Computed values

Calculations on Mo2Ta2Mg3Si2N10 [P-3m1] with r2SCAN yield an atomic volume of 10.2 Å3/atom. Calculations on Ni4LuAs2 [P42/mnm] with r2SCAN yield an atomic volume of 13.5 Å3/atom. Calculations on Ga2Os5Si6 [I4122] with r2SCAN+rVV10 yield an atomic volume of 13.9 Å3/atom. With r2SCAN+rVV10, we obtain for Rb3Ta3W13S32 [P-6] an atomic volume of 23.8 Å3/atom. Calculations on CuZrGe [I4/mmm] with PBEsol yield an atomic volume of 15.9 Å3/atom. With r2SCAN, we obtain for Be4CoSi [P-6m2] an atomic volume of 8.5 Å3/atom. Calculations on GaVO4 [C2/m] with r2SCAN yield an atomic volume of 11.4 Å3/atom. Calculations on K3NaIr8Zn4Ge8 [P4mm] with r2SCAN+rVV10 yield an atomic volume of 19.4 Å3/atom. Calculations on SnAlFe6 [P4/mmm] with r2SCAN yield an atomic volume of 13.0 Å3/atom. With r2SCAN, we obtain for ZnTl2O2 [Ibam] an atomic volume of 19.3 Å3/atom. With r2SCAN, we obtain for Ti5AlSb3 [Pnma] an atomic volume of 18.8 Å3/atom. With r2SCAN+rVV10, we obtain for Cd2MgSe3 [Cmc21] an atomic volume of 27.6 Å3/atom. With r2SCAN+D4, we obtain for Sb2As2OSe2S3 [P21] an atomic volume of 24.6 Å3/atom. With r2SCAN, we obtain for Ag2Ir3O9 [I23] an atomic volume of 14.0 Å3/atom. Calculations on Hf2CaSrO6 [R3] with r2SCAN+rVV10 yield an atomic volume of 13.3 Å3/atom. Calculations on TiMnFe4Si2 [R-3m] with r2SCAN yield an atomic volume of 11.0 Å3/atom.